LaPdGe [Imm2]
functional: a learned potential, Reuss's bound at 300 K, on a structure that the potential relaxed and DFT didn't
MLIP-predicted bulk modulus (Reuss average) at room temperature: 88.4 GPa

monoclinic TaMoSe<sub>4</sub> [No. 8]
functional: r²SCAN+rVV10
E<sub>f</sub>: -0.83 eV per atom

tetragonal NiSc<sub>2</sub>RuTe<sub>2</sub> [No. 122]
functional: r²SCAN+rVV10
mass density: 7.17 g/cm^3
E<sub>compound</sub> − E<sub>competing</sub> phases: 83 meV atom⁻¹
cohesive energy per atom: 5.06 eV per atom

hexagonal Ni<sub>3</sub>Pd<sub>3</sub>Ge<sub>2</sub>Sb [No. 189]
functional: the learned potential PET-OMATPES, at its own relaxed structure and not DFT's
MLIP-relaxed volume: 14.29 Å³/atom
formation energy from a machine learning potential at its own optimized geometries: -0.312 eV per atom
formation energy with respect to competing phases, with relaxations and energies from the same ML interatomic potential: 89 meV atom⁻¹

SrIr3Al2 [P6/mmm]
functional: PBEsol, harmonic
softest optical mode frequency at q = 0 in GGA-PBEsol (negative if unstable): -90 cm-1
GGA-PBEsol frequency of the top Gamma-point phonon excluding the LO shift: 416 cm-1
PBEsol-calculated frequency of the lowest-lying cell-doubling phonon (negative for an unstable mode): -72 cm-1
PBEsol frequency of the most unstable phonon mode (negative, or 0 if no mode is unstable): -90 cm-1
highest phonon frequency calculated with PBEsol: 441 cm-1

cubic Cs<sub>2</sub>Pb<sub>2</sub>O<sub>3</sub> [No. 199]
functional: an optimally tuned hybrid with spin-orbit coupling
calculated E<sub>gap</sub>: 2.26 eV

hexagonal TlScS<sub>2</sub> [No. 194]
functional: r²SCAN, of the electrons alone, at long wavelengths
optical index n: 2.811
birefringence: 0.144

tetragonal ordered Ge<sub>0.5</sub>Si<sub>0.5</sub>S<sub>2</sub> [No. 82]
functional: DFT (LDA)
TD-DFT optical penetration depth δ<sub>p</sub> at λ = 30.4 nm: 198.2 nm
TD-DFT optical penetration depth δ<sub>p</sub> at λ = 58.4 nm: 21.7 nm
TD-DFT reflectivity R at λ = 30.4 nm: 0.21 %
TD-DFT reflectivity R at λ = 58.4 nm: 8.9 %
ratio of the absorption depth at 30.4 nm to that at 58.4 nm: 9.2